DFT results

crystal, space group, case, functional, remark, result
D024 TiNi3, -, -, r²SCAN+rVV10, -, magnetic moment 0.00 μB/atom
Sc5Ti4N7, C2/m, -, DFT-r2SCAN, -, bulk modulus 193 GPa
LiAu7 (116), I4/mmm, -, DFT-r2SCAN, -, surface energy 0.92 J/m2
Tl2Ho5In(AsO4)8, Pmm2, -, r²SCAN+rVV10, -, shear modulus 58 GPa; Young's modulus 153 GPa
Th3PaC4, P4/mmm, (001) surface, r²SCAN+rVV10, -, surface energy 1.13 J/m2
CeB2, P6/mmm, (20-21) surface, DFT-r2SCAN, -, surface energy 1.90 J/m2
HfTa7O20, P1, -, DFT-r2SCAN, the magnetic order is undecided, largest atomic moment 0.57 μB; magnetisation 0.03 T; lead of parallel spins over the best other order 0.0 meV per magnetic atom
Ba6In2O9, I4/m, -, DFT-r2SCAN, -, shear modulus 29 GPa; Young's modulus 75 GPa
LiAgCuMg4In2AlS10, C2, -, DFT-r2SCAN, -, volume 22.0 Å³/atom
CsIr2As2, I4/mmm, -, r²SCAN+rVV10, -, density 9.41 g/cm³; energy above competing phases -106 meV/atom; cohesive energy 4.97 eV/atom; states at Fermi level 0.25 per eV per atom
OsTeSe, P213, -, r²SCAN+rVV10, -, volume 19.8 Å³/atom
KZr4Cu2Si4P2Se2F, P-4m2, -, r²SCAN+rVV10, -, volume 17.8 Å³/atom